First-principles data

compound	space group	case	functional	result
ZnSiN2	R3m	-	SCAN	mean electron mass 0.25 m_e
HgSnAsBi	R3m	on the lattice of HgGeAsBi	DFT (PBE)	density of states within about 0.2 eV of the Fermi level 0.455 states/eV per atom; mean Fermi velocity 4.573 10⁵ m/s